r2SCAN gives amorphous W-Ir-Fe (37 at.% Ir and 5 at.% Fe, balance W) (remark: a learned potential made the glass; some cells are partly ordered) a density of 19.3 g/cm^3. r²SCAN+rVV10 predicts that amorphous Si45Al41Zr14 oxide (remark: a learned potential made the glass) has a mean Born charge of Al of 2.79 e, a mean Born charge of O of -1.80 e, a mean Born charge of Si of 3.25 e and a mean Born charge of Zr of 4.49 e. r²SCAN+rVV10 predicts that amorphous silicon barium oxide (Si$_{0.9}$Ba$_{0.1}$O$_{1.9}$) (remark: a learned potential made the glass) has a density of 2.676 g/cm^3, a Young's modulus E of 59.546 GPa, a mean coordination of the cations of 4.280, a mean bond length ⟨d⟩ of 1.813 Å and a formation energy per atom of -3.009 eV atom⁻¹. r²SCAN with HSE06's shift gives amorphous Te-Ge-Sb-Si (18 at.% Ge, 11 at.% Sb and 10 at.% Si, balance Te) (remark: a learned potential made the glass) a n (λ = 1550 nm) of 4.093.